Q: What does HSE06 on r2SCAN+rVV10 geometries give for wz-AlN ((0001) thin film, +2% epitaxial strain, lowest unconstrained path found for ferroelectric switching of 48 f.u.)?
A: The computed E_g (at the transition state) is 4.86 eV.

Task: estimate the DD-PBE0 on r2SCAN+rVV10 geometries result for anatase TiO2 with 3 Sc for Ti and 1 interstitial Sc in 16 formula units (lowest arrangement found, stress-free, space group P1) (remark: not checked against measurements).
Answer: computed E_g 3.70 eV

Task: estimate the HSE06 on r2SCAN+rVV10 geometries result for wurtzite AlN with Lu on 33.3% of the cation sites ((0001) film at 0% biaxial strain, one quasi-random Al32Lu16N48 cell, uniform polarization reversal through the layered hexagonal structure).
Answer: computed E_g (at the transition state) 2.56 eV

Task: estimate the HSE06 on r2SCAN+rVV10 geometries result for P21/c-phase Hf0.5Zr0.5O2 with 12.5% of cation sites Al, 6.25% of cation sites Si and 3.12% of O sites vacant to compensate charge (no applied stress, one SQS realization with cell contents Hf13Zr13Al4Si2O62) (remark: not checked against measurements).
Answer: computed E_g (counting any defect levels) 5.47 eV

Q: What does HSE06 on r2SCAN+rVV10 geometries give for calcium- and silicon-codoped wurtzite AlN, with 8.33% and 8.33% of cation sites occupied, respectively (ε = +1% (biaxial), (0001) film, Al40Ca4Si4N48 SQS supercell, collective wurtzite-to-wurtzite inversion via the layered-hexagonal geometry)?
A: The computed E_g (at the transition state) is 4.25 eV.

Q: What does r2SCAN+rVV10 give for a T-phase SnS2 homobilayer with parallel AA stacking (stacking sequence read from the bottom up, capital letters denote anions) (remark: not checked against measurements)?
A: The computed E_g is 1.90 eV.

Q: What does HSE06 on r2SCAN+rVV10 geometries give for silicon-doped ZrO2 in the polar Pca2_1 phase, Si on 3.12% of cation sites (stress-free boundary conditions, one quasirandom Zr31SiO64 simulation cell, whole-cell polarization switching that swaps polar and spacer layers)?
A: The computed E_g (at the transition state) is 5.68 eV.

Q: What does HSE06 on r2SCAN+rVV10 geometries give for polar orthorhombic (Pca21) HfO2 with Ca on 3.12% of the cation sites and compensating vacancies on 1.56% of the O sites (ε = +2% (biaxial), (001) film, Hf31CaO63 SQS supercell, uniform P reversal along the tetragonal-mediated path) (remark: the tetragonal structure is no minimum here, so the path may pass by others)?
A: The computed E_g (at the transition state) is 5.56 eV.